CGaTi$_2$ MAX phase, sheared by +1.8% between the [0001] and [11$\bar{2}$0] axes by PET-OMAD-S (machine-learned potential) => strain-induced change in total energy 1.405 meV/atom, shearing stress 1.872 GPa
orthorhombic Al$_2$BInN$_4$ (Pmm2, orthorhombic) by GGA-PBE => average volume per atom 10.9 Å3/atom